HSE06@PBE predicts that an isolated sheet of ordered Cd₀.₅Zn₀.₅F₂ (uniaxial strain ε_xx = +2.4%, x ∥ shortest lattice vector) has an ionization energy of 10.61 eV.

LAK gives an isolated sheet of TiSnF₈ (under an in-plane biaxial strain of +2%) an ionization energy of 11.28 eV.

HSE06 gives a sheet of PtTe2 an ionization energy of 5.13 eV.

HSE06@PBE predicts that an isolated sheet of Bi₃SbS₃Te₃ (under an in-plane biaxial strain of +2%) (remark: doubtful) has an ionization energy of 6.11 eV.

HSE06@PBE predicts that an isolated sheet of SnMgO₂ (constrained to the SnCdO₂ lattice) (remark: doubtful) has an ionization energy of 4.93 eV.

HSE03 gives an isolated sheet of HfSeTe (under an in-plane biaxial strain of +4.8%) (remark: doubtful) an ionization energy of 5.50 eV.

PBE gives an isolated sheet of CuTe₂Cl (under an in-plane biaxial strain of +3.6%) an ionization energy of 5.35 eV.

HSE03 predicts that an isolated sheet of CdSnCl₄ has an ionization energy of 7.30 eV.

PBE predicts that an isolated sheet of HfSSe has an ionization energy of 5.68 eV.

PBE predicts that an isolated sheet of ordered Hf₀.₅Zr₀.₅NBr (uniaxially strained in-plane by +6%, normal to a shortest lattice vector) (remark: doubtful) has an ionization energy of 6.18 eV.

PBEsol gives a sheet of TlGaS2 (+2% biaxial strain in its plane) (remark: doubtful) an ionization energy of 6.66 eV.

vdW-DF-cx predicts that an isolated sheet of CaSn₃O₄ (constrained to the PbSn₃O₄ lattice) (remark: doubtful) has an ionization energy of 5.02 eV.

PBE gives a sheet of GeSnI4 (-0.75% biaxial strain in its plane) an ionization energy of 5.78 eV.

PBE gives an isolated sheet of Mo₃S₄Se₂ (remark: doubtful) an ionization energy of 5.94 eV.

PBE predicts that an isolated sheet of antimony telluride (Sb₂Te₃) (uniaxial strain ε_xx = -0.8%, x ∥ shortest lattice vector) has an ionization energy of 5.00 eV.

HSE06@PBE gives a sheet of Mo2SeTe3 (remark: doubtful) an ionization energy of 5.15 eV.

BLYP gives an isolated sheet of SnPtS₄ (ε_xx = +3%, other strain components zero, x ∥ shortest lattice vector) an ionization energy of 6.13 eV.

RPBE gives an isolated sheet of GeSb₂Se₄ (uniaxially strained in-plane by +1%, normal to a shortest lattice vector) (remark: doubtful) an ionization energy of 4.73 eV.

PBE gives a sheet of WMo3SSe7 (+1% biaxial strain in its plane) (remark: doubtful) an ionization energy of 5.45 eV.

PBEsol predicts that an isolated sheet of indium monosulfide (InS) has an ionization energy of 6.36 eV.

rSCAN gives an isolated sheet of NiSnO₂Cl₂ (remark: doubtful) an ionization energy of 4.75 eV.

PBEsol predicts that a sheet of HfZrS4 (+6% biaxial strain in its plane) has an ionization energy of 6.64 eV.

HSE06 predicts that an isolated sheet of ordered WSe₁.₅Te₀.₅ (under an in-plane biaxial strain of +3.2%) (remark: doubtful) has an ionization energy of 5.30 eV.

PBEsol gives a sheet of InI an ionization energy of 4.71 eV.